Li4Tl2Al2SeS7 [P1, No. 1] by hybrid DFT (HSE06) (remark: doubtful: it includes the strain energy of another functional's geometry) → ΔE_mix vs. I-4 Li2TlAlSe4 and I-4 Li2TlAlS4 2.333 meV per atom
Li4Tl2Al2Se5S3 [P1, No. 1] by SevenNet-0 (machine-learned potential) → ΔE_mix vs. I-4 Li2TlAlSe4 and I-4 Li2TlAlS4 -0.036 meV per atom